formula & case & theory & remark & initial-state Ga 1s core-level binding energy shift relative to the Ga average in the defect-free film [eV] & Ga 1s binding energy shift without final-state effects, relative to the same atom in the absence of the defect [eV] \\
\hline
InGaZnO$_{4}$ with an amorphous structure & Ga atom (bonded to 4 O; 2.60 Å from the defect) at interstitial H (charge -1; as a hydroxyl; nearest metals Zn at 2.2 Å, Ga at 2.4 Å, Ga at 2.6 Å, In at 2.7 Å and Ga at 3.1 Å) & DFT (r2SCAN) & not checked against measurements; a learned potential made the glass; the structure isn't a minimum in HSE06; metals trap two of the electrons, and in HSE06 such forms are almost never as stable as charge +1; includes a lasting rearrangement of the glass; without the cell's charged background, about 0.2 eV higher per unit of positive charge; with the core hole its sign may differ & -0.09 & -0.11 \\